First-principles data

an extra Cl atom in amorphous Ti42Si8N50, mean over cells by r²SCAN (remark: not checked against measurements; a most stable site has a host atom moved to another place, and a lower one may have been missed; the glass itself settled at a site, which makes this unsure; a site's energy may be too low, if the glass itself settled; a learned potential made the glass) → zero-point correction to the solution energy at the most stable site (from Cl2 gas) 0.03 eV
α-cristobalite SiO2(101) with 4.9 single silanols per nm², B atom (bonded to 3 H, and to O of the surface) of intact adsorbed BH3, coverage 0.61 per nm² by HSE06 ΔSCF on r2SCAN+rVV10 geometries (remark: its lab check passed, but had no case like this) → BE(B 1s) relative to E_vac of the surface prior to adsorption (single-line experimental calibration) 194.76 eV